a free-standing ZrO2 slab (parent phase: polar orthorhombic Pca21, orientation: (001), cation layers: 3) (Ps along c, 1 × (F⁻ adsorbed on the + face, F replacing O on the − face) per cell of area 27 Å²) was studied in LDA on r2SCAN+rVV10 geometries (remark: not checked against measurements; the bare film is only metastable), where its energy of reaction of HF with the clean slab to give surface charges and H2O, per charge pair (negative if downhill) equals -4.071 eV.